Computed values

* wz-GaN with a cation-site Sc concentration of 58.3%, fully relaxed Sc<sub>28</sub>Ga<sub>20</sub>N<sub>48</sub> supercell, one special quasi-random structure: HSE (remark: not checked against measurements) thickness-extensional coupling factor squared, k_t² 42.4 %
* Si(100)-(2×1), with one F on each dimer atom, surface Si atom (bonded to F and 2 Si, and to N of the adsorbate; 1.4 Å below the adsorbate-free surface's top heavy atom) beside reacted pyridine (inserted into a surface Si-Si bond), coverage 0.85 per nm²: r²SCAN ΔSCF on r²SCAN+rVV10 geometries (remark: other products may be lower) Si 2p3/2 BE (vs. E<sub>vac</sub> of the adsorbate-free surface, one-point calibration to experiment) 107.17 eV, Si 2p3/2 CLS relative to the substrate component 1.63 eV, Si 2p3/2 initial-state shift vs. the substrate line 0.96 eV, relaxation contribution to the Si 2p3/2 chemical shift with respect to the substrate peak 0.67 eV
* amorphous Si2N2O, reaction Si-O + H2 → Si-H + H-O of one molecule with one Si-O bond, at one 1.6 Å bond picked as typical, with the attacked Si bonded to 3 O and 1 N, and the leaving O to 2 Si at an angle of 145° to the bond: r²SCAN on r²SCAN+rVV10 geometries (remark: the same calculation in r2SCAN+rVV10 missed its lab check on reaction energies; a learned potential made the glass; the attacked bond doesn't fully break) net reaction energy E<sub>rxn</sub> (reference: molecule in vacuum and empty glass matrix, negative values favorable) 2.34 eV
* elemental rhodium (space group #225), P<sub>i</sub> migration, at the highest-energy saddle point for 3D diffusion, P coordinated by 4 Rh: r²SCAN partial charge on phosphorus from Bader analysis 0.90 e, P Bader volume 9.1 Å^3